crystal & symmetry & method & result & lab value \\
\hline
Mn4 P2 Se1 & R3m, No. 160 & r2SCAN+rVV10 & energy of formation -0.6 eV per atom & - \\
Ag1 Br4 Fe1 & P-42c, No. 112 & r2SCAN+U & net moment 0.0 μB per atom & - \\
sodalite-type silicon(IV) oxide & - & r2SCAN & density 1.68 g/cm³; energy above competing phases 20 meV/atom; cohesive energy 6.45 eV/atom & SiO2 (tridymite, orthorhombic): density 2.27 g/cm³; SiO2 (α-quartz, P3121): cohesive energy 6.3861 eV per atom (0 K) \\
YMn3O6 & C2/m & r2SCAN+U+rVV10 & energy of formation -2.4 eV per atom & - \\